With PBE0@PBE, we obtain for Sr2AlSbO6 (space group Fm-3m, #225) a theoretical minimum direct band gap of 4.768 eV.
With HSE06 hybrid DFT, we obtain for CdZr3O (space group Cmcm) a theoretical electronic band gap of 0.00 eV.